First-principles data

We ran DFT (r2SCAN) on a Ga atom (bonded to 4 O; 3.19 Å from the defect) at interstitial H (charge -1; as H on metal; nearest metals Zn at 1.7 Å, Ga at 1.7 Å, Zn at 2.7 Å, Ga at 3.2 Å and Ga at 3.2 Å) in InGaZnO4 in the amorphous phase (remark: such values missed their lab check; a learned potential made the glass; usually not the lowest form at this charge; the sign means little, as η is near 1) and found that its nuclear quadrupole coupling constant C_Q of ⁷¹Ga is 10.3 MHz and its asymmetry η_Q of the quadrupole coupling tensor is 0.91.